Simulation summary

Ca₂Pd₆Zn₉ (P6/mmm, no. 191) by r2SCAN => resistivity times mean free path along worst axis 23.7 ×10⁻¹⁶ Ω m²
Mg2Pd7Sb2 (Imm2) by r2SCAN => resistivity times mean free path along worst axis 20.6 ×10⁻¹⁶ Ω m²
Ca2Au3Zn4Al (P-4m2) by r2SCAN => resistivity times mean free path along worst axis 22.9 ×10⁻¹⁶ Ω m²
Sr₂La₃Co₄FeO₁₅ (R3m, no. 160) by r2SCAN+U => resistivity times mean free path along worst axis 57.4 ×10⁻¹⁶ Ω m², spin polarisation of current 100 %
CaFeTa2N4 (Cmcm) by r2SCAN => resistivity times mean free path along worst axis 176 ×10⁻¹⁶ Ω m²
La₈Sn₅S (I-4, no. 82) by r2SCAN => resistivity times mean free path along worst axis 70.5 ×10⁻¹⁶ Ω m², spin polarisation of current 67 %
Y2IrGa2 (C2/m) by r2SCAN => resistivity times mean free path along worst axis 44.5 ×10⁻¹⁶ Ω m²
AgAl4 (I4/m) by r2SCAN => resistivity times mean free path along worst axis 8.31 ×10⁻¹⁶ Ω m²
Sr₈Mg₂Ga (C2/m, no. 12) by r2SCAN => resistivity times mean free path along worst axis 70.3 ×10⁻¹⁶ Ω m², spin polarisation of current -72 %
Sr₂Rh₃IrGa₄ (P-4m2, no. 115) by r2SCAN => resistivity times mean free path along worst axis 49.0 ×10⁻¹⁶ Ω m²
Mg6ZnGa (Amm2) by r2SCAN => resistivity times mean free path along worst axis 12.9 ×10⁻¹⁶ Ω m²
MgHf₄Ru₅ (P4/mmm, no. 123) by r2SCAN => resistivity times mean free path along worst axis 14.6 ×10⁻¹⁶ Ω m²